DFT results

(0001) surface of LaF$_{3}$, reaction La* + F* + Si(CH3)3(OCH3)(g) → La(OCH3)* + SiF(CH3)3(g) at a top La atom (originally bonded to 9 F), simulation cell with a 1.33 nm² cross-section parallel to the surface by RPBE//r²SCAN+rVV10 (remark: not checked against measurements) -> ΔE$_{rxn}$ for the ligand-uptake step 0.17 eV
CuCl2(001), reaction Cu* + Cl* + Hacac(g) → Cu(acac)* + HCl(g) at a top Cu atom (originally bonded to 4 Cl), 1.67 nm² cell by RPBE//r²SCAN+rVV10 (remark: not checked against measurements; a lower magnetic state may exist; its electronic state is in doubt) -> ΔE$_{rxn}$ for the ligand-uptake step 1.20 eV
amorphous-phase HfF$_{4}$, reaction Hf(OCH3)* + F* + CH3OH(g) → Hf(OCH3)2* + HF(g) at a top Hf atom (originally bonded to 6 F), simulation cell with a 1.39 nm² cross-section parallel to the surface by rev-vdW-DF2//r²SCAN+rVV10 (remark: not checked against measurements; one site of one small amorphous model) -> ΔE$_{rxn}$ for the ligand-uptake step 0.05 eV
α-AlF$_{3}$(01$\bar{1}$2) decorated with a single added AlF$_{3}$ unit, reaction AlI* + F* + SiI4(g) → AlI2* + SiFI3(g) at the added Al atom (originally bonded to 5 F), simulation cell with a 1.92 nm² cross-section parallel to the surface by rev-vdW-DF2//r²SCAN+rVV10 (remark: not checked against measurements; a state may be metastable) -> ΔE$_{rxn}$ for the ligand-uptake step 0.06 eV
non-crystalline Al$_{2}$O$_{3}$ with 7.2 F atoms per square nanometre, reaction Al(CO)* + CO(g) → Al(CO)2* at a top Al atom (originally bonded to 2 O and 2 F), simulation cell with a 1.11 nm² cross-section parallel to the surface by r²SCAN+rVV10 (remark: not checked against measurements; a state may be metastable; one patch of a glass that a learned potential made; the surface is metastable, as it has a lower form) -> ΔE$_{rxn}$ for the ligand-uptake step 0.35 eV
uncovered (110) surface of SnO$_{2}$ in the rutile structure, reaction Sn(CH3COO)3* + CH3COOH(g) → Sn(CH3COO)4* + H* (on O) at a top Sn atom (originally bonded to 5 O), simulation cell with a 1.29 nm² cross-section parallel to the surface by RPBE//r²SCAN+rVV10 (remark: not checked against measurements; a state may be metastable; crowded by its periodic images; sensitive to the slab's thickness) -> ΔE$_{rxn}$ for the ligand-uptake step 0.16 eV
GaF$_{3}$(01$\bar{1}$2) surface at a six-coordinate site, reaction GaCl2* + F* + HCl(g) → GaCl3* + HF(g) at a top Ga atom (originally bonded to 6 F), simulation cell with a 2.01 nm² cross-section parallel to the surface by r²SCAN+rVV10 (remark: not checked against measurements; a state may be metastable) -> ΔE$_{rxn}$ for the ligand-uptake step 0.62 eV
non-crystalline HfO$_{2}$ with 6.7 F atoms per square nanometre, reaction Hf* + F* + C2H6(g) → Hf(C2H5)* + HF(g) at a top Hf atom (originally bonded to 5 F and 1 O), simulation cell with a 1.19 nm² cross-section parallel to the surface by r²SCAN+rVV10 (remark: not checked against measurements; one patch of a glass that a learned potential made; the surface is metastable, as it has a lower form) -> ΔE$_{rxn}$ for the ligand-uptake step 2.36 eV
(010) surface of YF$_{3}$, reaction YCl2* + F* + HCl(g) → YCl3* + HF(g) at a top Y atom (originally bonded to 8 F), simulation cell with a 1.66 nm² cross-section parallel to the surface by ωB97M-V//r²SCAN+rVV10 (remark: not checked against measurements) -> ΔE$_{rxn}$ for the ligand-uptake step 0.10 eV
HfF4(100), reaction HfBr* + F* + SiBr4(g) → HfBr2* + SiFBr3(g) at a top Hf atom (originally bonded to 6 F), 1.52 nm² cell by r²SCAN+rVV10 (remark: not checked against measurements; a state may be metastable) -> ΔE$_{rxn}$ for the ligand-uptake step -0.15 eV
(110) surface of MgF$_{2}$, reaction Mg* + CO(g) → Mg(CO)* at a top Mg atom (originally bonded to 5 F), simulation cell with a 1.58 nm² cross-section parallel to the surface by RPBE//r²SCAN+rVV10 (remark: not checked against measurements) -> ΔE$_{rxn}$ for the ligand-uptake step -0.20 eV
fluorinated wurtzite ZnO (10$\bar{1}$0) surface with an F coverage of 11.9 nm⁻², reaction Zn* + PMe3(g) → Zn(PMe3)* at a top Zn atom (originally bonded to 4 F and 1 O), simulation cell with a 1.34 nm² cross-section parallel to the surface by rev-vdW-DF2//r²SCAN+rVV10 (remark: not checked against measurements; a state may be metastable; the surface is metastable, as it has a lower form) -> ΔE$_{rxn}$ for the ligand-uptake step -1.10 eV